DFT results

We ran PBEsol on HSE06 geometries on interstitial Mo in monoclinic HfO2 (P21/c) (charge +1, spin 1/2, about C1 symmetry, nucleus: Mo with 6 O at 2.10 to 2.23 Å and 3 Hf at 2.58 to 2.70 Å, part of the defect and with the most spin) (remark: not checked against measurements) and found that its C<sub>Q</sub>(⁹⁵Mo) is 4.91 MHz.